When a superlattice of alternating rutile TiO2 and GeO2 layers in the (100) orientation (1 and 1 cation planes in turn, stress-free, space group Cmmm, the ideal rutile cell's axes, single domain at 0 K and fixed strain) is calculated with LDA (remark: the same calculation in r2SCAN+rVV10 missed its lab check; undoped rutile TiO2 comes out much too soft), the isotropic average of the static dielectric tensor is 56.5, the static dielectric constant perpendicular to the layers is 28.4, the a-axis static dielectric constant is 28.4, the static dielectric tensor component εbb is 28.4 and the static permittivity parallel to the c axis is 113. We ran r²SCAN on a complex of C on the O site and a native Ga interstitial in monoclinic gallium(III) oxide (charge +1, at a 3-fold site of O and a 4-fold site of Ga, C1 but nearly Cs symmetry, atom: the defect's C, with 4 Ga as neighbours) and found that its largest eigenvalue of the on-site force-constant matrix (all other atoms held fixed) is 35.1 eV/Å², its on-site force constant along the intermediate principal axis (all other atoms fixed) is 23.2 eV/Å² and its on-site IFC (softest axis, other atoms fixed) is 21.8 eV/Å². When an interstitial H2 molecule in amorphous In-Ga-Zn oxide (In:Ga:Zn = 4:1:1) (Fermi level at the conduction band minimum, against H2 gas) is calculated with HISS (remark: a learned potential made the glass; not checked against measurements), the SD of ΔEf over void-adjacent sites (q = 0, no H2 dissociation) is 0.15 eV. We ran rev-vdW-DF2 on N2H4* dissociation to NH2NH* + H* at the (211) surface of iridium (remark: not checked against measurements) and found that its ΔE of reaction with adsorbates at infinite separation is -0.53 eV. When Bi on Si's site next to interstitial N in diamond cubic Si (Fd-3m) (charge +2, Cs symmetry, local vibrational mode: the 3rd highest of 3, mostly of atoms other than the defect's N) is calculated with r²SCAN, the wave number within the harmonic approximation is 535 1/cm, the ω_harm (64-site cell, 1 k-point) is 544 1/cm and the ν̃_harm (¹⁴N → ¹⁵N at the defect's N) is 534 1/cm. When the reaction O-H* + HfCp(NMe2)3 → O-Hf(C5H5)(NMe2)2* + HNMe2 (HfCp(NMe2)3 = (cyclopentadienyl)tris(dimethylamido)hafnium) at a full inhibitor layer of HCOOH (bound by HCOOH + OH* → CHO2* + H2O; 4.1 per nm²), less one molecule per cell, on amorphous SiO2 surface bearing 4.1 OH groups per nm² (1.45 nm² cell) is calculated with rev-vdW-DF2//r²SCAN+rVV10 (remark: not checked against measurements; one patch of a glass that a learned potential made; other bonds change too; the slab has a lower form), the energy change of reaction from isolated reactants to adsorbed products is -1.43 eV and the overall reaction energy, separated reactants to separated products is -1.15 eV. When an In atom (bonded to 6 O at 2.11 to 2.28 Å) in a-In–Ga–Zn–O with cation ratio In:Ga:Zn = 2:1:1 (defect-free, quenched sample 1) is calculated with HSE06 on r²SCAN geometries (remark: such values missed their lab check, which had only other elements; a learned potential made the glass), the ¹¹⁵In quadrupolar coupling constant C_Q is 223 MHz. We ran a mean-field microkinetic model on RPBE//rev-vdW-DF2 (worse than guessing on published processes) on thermal ALD of RhSi on Si-terminated MnP-type RhSi(011) (axes b < a < c) from Rh(acac)3, then SiHCl3, then H2 (doses: 10 Pa for 2 s then 100 Pa for 10 s then 100 Pa for 10 s, with 5 s purges, acac: acetylacetonate) (remark: this model missed its lab check; growth from the precursor alone may be false; the model has no sink for the precursor's carbon, so any that stays limits growth; some by-products' volatility is assumed; no growth of RhSi; that may be false, as this functional puts deposition too far uphill) and found that its net areal density of Rh atoms added per cycle at 400 °C is 0.00 atoms/nm² and its net areal density of Si atoms added per cycle at 400 °C is 0.00 atoms/nm². When La-doped 180° (100) domain wall (La on the Hf site) in the polar orthorhombic Pca2_1 phase of HfO2 (with the tetragonal pattern kept and the polar layers in register, charge -1, defect at (0, 0, 0) of the non-polar parent's cell, one defect per 51 Å² of wall) is calculated with LDA on r²SCAN+rVV10 geometries (remark: not checked against measurements; the wall slides freely from some places; the fixed cell favours places midway through a step; uncorrected for its images' field, which can attract the wall), the domain-wall binding energy of the defect (positive = bound) is 0.165 eV. We ran r²SCAN-D4/SMD//B3LYP-D4 with no outer waters on the aqueous conversion of [Ni(C3H2O4)2(H2O)2]²⁻ (octahedral, triplet, ligand bound by 4 carboxyl O) to [Ni(C3H2O4)2(H2O)3]²⁻ (octahedral, triplet, ligand bound by 3 carboxyl O) (balanced by liquid water; ligand, in any protonation state: malonate) (remark: not checked against measurements) and found that its standard Gibbs energy difference (products − reactants) at 25 °C is 19.0 kJ mol⁻¹. When an O atom (neighbours Zn at 2.09 Å (which has 5 O), Zn at 2.14 Å (5 O), In at 2.22 Å (6 O), In at 2.25 Å (5 O); 2.76 Å from the defect) at an O vacancy holding one H (charge 0; as H on metal; the missing O was bonded to 3 In; nearest metals In at 2.0 Å, In at 2.0 Å, In at 2.7 Å, In at 3.4 Å and In at 3.5 Å) in amorphous indium zinc oxide with an atomic In:Zn ratio of 2:1 is calculated with LAK on r²SCAN geometries (remark: a learned potential made the glass; it may ionize in a larger cell; this form is never the stable one in HSE06), the l = 0 component of the spin population in the atom's PAW augmentation sphere is 0.005 electrons and the α minus β p-electron population in the atom's PAW sphere is 0.053 electrons. When the gas-phase dissociative electron attachment e⁻ + BMe2(OAc) → BMe(OAc) + CH3⁻ is calculated with CCSD(T)//ωB97X-D3(BJ) (remark: not checked against measurements), the 0 K thermochemical limit for the reaction is 3.45 eV. When Mg on the Hf site in monoclinic HZO (Pc) (polar orthorhombic phase, Hf and Zr in alternate (001) planes, charge -1, spin 1/2, about C1 symmetry, nucleus: Zr with 7 O at 2.01 to 2.28 Å, 2.28 Å from the atom with the most spin) is calculated with r²SCAN on HSE06 geometries (remark: the isotropic part lacks core polarization; in a test radical the isotropic part was over 25% off the all-electron value), the anisotropic component (A∥ − A_iso)/2 of the ⁹¹Zr hyperfine tensor is 0.26 MHz. When the N vacancy in h-boron nitride (at the measured lattice, charge -1, atom: B with 2 N at 1.57 Å and 2 B at 2.03 to 2.06 Å, 1.1 Å from the defect) is calculated with r²SCAN (remark: the vacancy's electrons may be shared out unevenly), the net Bader charge on B in the ground state is 1.17 e and the shift in the QTAIM atomic charge of B from its value in the defect-free crystal is -1.05 e. When the reaction Al-O + H2O → Al-OH + H-O of one molecule with one Al-O bond in Al3O3N with an amorphous structure (at one 1.72 Å bond picked as typical, with the attacked Al bonded to 3 O and 1 N, and the leaving O to 3 Al at angles of 109° and 144° to the bond) is calculated with r²SCAN+rVV10 (remark: barely checked against measurements; a learned potential made the glass; other bonds change too; probably about 0.2 eV too low, to judge by coupled cluster on molecules; the search is unsure in glasses with a metal; includes the molecule's move from another atom, where it may react more easily; the attacked bond doesn't fully break), the activation energy relative to the molecule's lowest-energy state next to the bond is 0.28 eV. When magnesium- and zirconium-codoped wurtzite AlN, with 16.7% and 16.7% of cation sites occupied, respectively ((0001) film at -3% biaxial strain, one quasi-random Al32Mg8Zr8N48 cell, single domain) is calculated with r²SCAN+rVV10 (remark: this method missed its lab check), the effective piezoelectric coefficient d33,f of a clamped film along the film normal is 5.09 pm/V.